At the DFT (LDA) level, orthorhombic Sc2BiSbO8 (#65) shows an electron effective mass of 0.28 m_e.
According to LAK, triclinic HgGaAlS3Se (#1) has an electron effective mass of 0.24 m_e.
At the r2SCAN+D3(BJ)-ATM level, Ca2HgBr6 (C2/m) shows an electron effective mass of 0.46 m_e.
At the DFT-PBEsol level, tetragonal K2LiAg3V2O8 (#81) shows an electron effective mass of 0.85 m_e.
According to mBJ, Pb6Se5S (P-62m) has an electron effective mass of 0.11 m_e.
At the DFT (r2SCAN) level, monoclinic PbGeN6Br2 (#6) shows an electron effective mass of 0.54 m_e.
According to SCAN+rVV10, monoclinic Pt3Sn2SeS9 (#8) has an electron effective mass of 0.75 m_e.
According to DFT (LDA), Al3GaS6 (Cm) has an electron effective mass of 0.47 m_e.
According to EV93, orthorhombic BiGaO3 (#26) has an electron effective mass of 0.48 m_e.
According to r2SCAN+D3(BJ), In2SeS (Imm2) has an electron effective mass of 0.15 m_e.
At the HISS+SOC level, monoclinic Cu2HfSe3 (#11) shows an electron effective mass of 0.53 m_e.
At the r2SCAN+D3(BJ) level, monoclinic Sn3S4Se2 (#12) (remark: doubtful) shows an electron effective mass of 0.39 m_e.
At the HSE06+D3(BJ) level, a sheet of Sb2S3 (P21/m) (1 layer) shows an electron effective mass of 0.16 m_e.
According to r2SCAN+D3(BJ)+SOC, monoclinic SrAsH (#11) has an electron effective mass of 0.42 m_e.
According to optB86b-vdW, a two-dimensional structure of trigonal GeGaSbSe (#156) (1-layer) has an electron effective mass of 0.15 m_e.
At the HISS level, a two-dimensional structure of rhombohedral Mn3PtS8 (#166) (1-layer) shows an electron effective mass of 0.49 m_e.